{"formula": "B in an interstitial site of the Σ3 (112)[11̄0] symmetrical tilt boundary in CsCl-structured RuAl", "case": "most stable interstitial segregation site, A = 0.87 nm² per solute atom", "xc": "r2SCAN meta-GGA", "remark": "not checked against measurements; the host has moments that may be an artifact", "segregation energy from the RuAl lattice interior, interstitial reference site (negative = stable segregation) [eV]": -1.34}
{"formula": "RuAl(110)/3C-SiC(111) CSL heterointerface (Si-terminated SiC) with interstitial O", "case": "most stable interstitial site, solute density one per 1.64 nm², cells matched 13:20 at the surfaces, in-plane twist 16.1°, SiC strains 0.8% and -1.3%", "xc": "r2SCAN meta-GGA", "remark": "not checked against measurements; an idealized interface, with no sites tried inside the SiC", "segregation energy from the RuAl lattice interior, interstitial reference site (negative = stable segregation) [eV]": -2.63}
{"formula": "interstitial B at the coincidence interface of RuAl(110) with N-terminated TiN(111)", "case": "one solute atom per 1.64 nm², matched at 13:21 surface cells, rotated by 11.3°, TiN strained by 1.7% and -1.2%", "xc": "RPBE", "remark": "not checked against measurements; an idealized interface, with no sites tried inside the TiN", "ΔE_seg for the preferred segregation site, vs an interstitial site in bulk RuAl (<0 = bound) [eV]": -0.88}